Computed values

TaWN (P31m, trigonal), S-on-N substitution (site 2 of 2), substitution level 1/9 | PBEsol | density of states N(E) averaged over approximately EF ± 0.4 eV: 0.498 states/eV per atom
trirutile Ta2VO6, Al-on-vanadium substitution, substitution level 1/4 | r2SCAN (remark: not the ground state; doubtful: the moment doesn't fit the electron count, so bands are partly filled on this k-mesh) | calculated widest band gap in the vicinity of the Fermi level: 0.388 eV | calculated ε(lowest unoccupied) − ε(highest occupied): 0.000 eV
Sn6As2Se3S (P-1, triclinic) | WC | density of states N(E) averaged over approximately EF ± 0.4 eV: 0.419 states/eV per atom
Ti6CoGa2 (P-62m, hexagonal), Mn-on-Ti substitution (14-fold site), Mn doping level: 16.7% | r2SCAN (remark: doubtful: a missing or small moment may come from starting with too little spin, or none) | unit cell dimension a: 7.070 Å | lattice constant c: 3.135 Å | doped-site bond distance d_avg, averaged over the 2 nearest neighbours: 2.464 Å | ΔV_atom/V_atom: -4.757 %